DFT results

optB88-vdW//rev-vdW-DF2 run on AlH2F on Ir(111) (remark: the same calculation in rev-vdW-DF2 missed its lab check; a bond is so stretched that an adsorbate may be little more than its pieces) finished: E_ads (negative if bound) = -3.88 eV, energy of formation from Al(s), HF(g) and H2(g) = -4.55 eV
optB88-vdW//rev-vdW-DF2 run on AlCpCl2 adsorbed on Al-terminated RuAl(100) (remark: the same calculation in rev-vdW-DF2 missed its lab check) finished: E_ads (negative if bound) = -2.57 eV, formation energy w.r.t. Al(s) + CH4(g) + HCl(g) + H2(g) = 0.85 eV